When Na2HgO2 (I4/mmm, no. 139) ([100]–[001] shear strain: +3.6%) is calculated with rSCAN, the computed E_gap is 2.0 eV. When YSc4In3N8 (Pm, no. 6) ((001) biaxial strain, ε = -1%) is calculated with DFT-HSE06, the computed E_gap is 2.3 eV.